Calculated properties

At the r²SCAN level, an O atom (bonded to 1 In and 2 Ga; 3.40 Å from the defect) at an O vacancy holding two H (charge +2; as one H on metal and a hydroxyl; the missing O was bonded to 2 Ga and 1 Zn; nearest metals Ga at 1.9 Å, Ga at 1.9 Å, Zn at 2.6 Å, In at 3.6 Å and Ga at 3.8 Å) in a-InGaZnO4 at a low density of 5.24 g/cm³ (remark: not checked against measurements; a learned potential made the glass; without the cell's charged background, about 0.2 eV higher per unit of positive charge; with the core hole its sign may differ) shows an initial-state O 1s binding-energy shift (relative to its element's mean in the defect-free film) of 0.33 eV and an initial-state O 1s binding-energy shift (relative to the same atom without the defect) of 0.26 eV.